We ran PBEsol on Ga substituting for Sb in La3Sb [Pm-3m] (1 in 8) and found that its substitutional energy is 1.63 eV.

When a lead dopant on a nickel site (Pb_Ni) in CaF2-type nickel disilicide (site fraction 1/16) is calculated with MACE-MPA-0 (machine-learned potential), the substitutional energy is 5.54 eV.

We ran PBEsol on a ruthenium dopant on a silicon site (Ru_Si) (site 1 of 3) in HP2-silicon(IV) sulfide (site fraction 1/12) and found that its substitutional energy is 2.65 eV.

When an antimony dopant on a tin site (Sb_Sn) (next to 3 Br and 3 I) in trigonal Sn3Br2I4 [P-3m1] (site fraction 1/12) is calculated with TM (remark: doubtful: it includes the strain energy of another functional's geometry), the substitutional energy is 1.97 eV.

When a tellurium dopant on a selenium site (Te_Se) (site 2 of 3) in monoclinic SnPSe3 [P2_1/c] (site fraction 1/24) is calculated with PBEsol, the substitutional energy is 0.39 eV.

We ran PET-OMAD-S (machine-learned potential) on a lead dopant on an antimony site (Pb_Sb) in tetragonal Sc4CSb2 [I4/mmm] (site fraction 1/10) and found that its substitutional energy is 0.82 eV.

We ran r2SCAN+D3(BJ) on an antimony dopant on a tellurium site (Sb_Te) (site 1 of 3) in trigonal Al4Ga4Te3Se5 [P3m1] (site fraction 1/9) and found that its substitutional energy is 1.45 eV.

We ran PBEsol on a lanthanum dopant on a strontium site (La_Sr) in rhombohedral SnPt3Sr2 [R-3m] (site fraction 1/8) and found that its substitutional energy is -0.51 eV.

We ran AM05 on a germanium dopant on a silicon site (Ge_Si) in orthorhombic CdAg2SiS4 [Pmn2_1] (site fraction 1/4) (remark: doubtful: it includes the strain energy of another functional's geometry) and found that its substitutional energy is 1.01 eV.

When a lithium dopant on a copper site (Li_Cu) in tetragonal CuRh2Nb [P4/mmm] (site fraction 1/8) is calculated with PBEsol, the substitutional energy is 0.18 eV.

We ran r²SCAN on In substituting for Pd (site 1 of 3) in La2Pd4Ge3Si [P-4m2] (1 in 16) and found that its substitutional energy is 0.61 eV.

We ran optB88-vdW on Sc substituting for W in WAlO4 [C2/m] (1 in 6) (remark: doubtful: it includes the strain energy of another functional's geometry) and found that its substitutional energy is -2.78 eV.

We ran HSE06 on a chlorine dopant on an oxygen site (Cl_O) (next to 1 Ni and 2 W) in wolframite nickel tungsten oxide (site fraction 1/16) (remark: not the ground state) and found that its substitutional energy is 3.37 eV.

When a potassium dopant on a lanthanum site (K_La) in t-lanthanum orthovanadate (site fraction 1/6) is calculated with r²SCAN (remark: doubtful), the substitutional energy is 10.90 eV.

We ran PBEsol on a platinum dopant on a copper site (Pt_Cu) in tetragonal CuPN2 [I-42d] (site fraction 1/8) and found that its substitutional energy is 2.72 eV.

When a manganese dopant on a copper site (Mn_Cu) in tetragonal Cu2NpGe2 [I4/mmm] (site fraction 1/10) is calculated with SevenNet-0 (machine-learned potential), the substitutional energy is -0.31 eV.